Computed values

Task: estimate the r2SCAN+rVV10 result for a 3-atom Rh cluster on Pt(111) (lowest flat-lying form) (remark: includes a change of the slab's own moment; the program warned about an electronic state).
Answer: minimum Rh–Rh distance within the cluster 2.57 Å, shortest interatomic distance to Pt in the surface 2.58 Å, total Bader charge of the cluster 0.55 e, μ_spin(cluster), Hirshfeld 4.2 μB and E_adh, frozen free-cluster reference (positive = bound) 8.84 eV